Calculated properties

compound & symmetry & case & functional & remark & result \\
\hline
HfZrTi$_2$Si$_8$ & No. 8 & Ta$_{Ti}$, 1 in 4 & LDA & doubtful: it includes the strain energy of another functional's geometry & ΔE$_{sub}$ 0.91 eV \\
SnGe & No. 51 & - & rVV10 & - & calculated band gap 0.00 eV \\
diarsenic tritelluride (As$_2$Te$_3$) & - & neutral Te$_{As}$ in a sheet, 30-atom cell & PBEsol & doubtful: it relaxed to a cell whose proportions differ from the given one's by over 8% & calculated largest gap near E$_F$ 0.464 eV; calculated HOMO-LUMO gap 0.239 eV \\
Bi$_4$Se$_3$SI$_4$ & No. 6 & - & PBEsol & - & m$_e$* 0.28 m₀ \\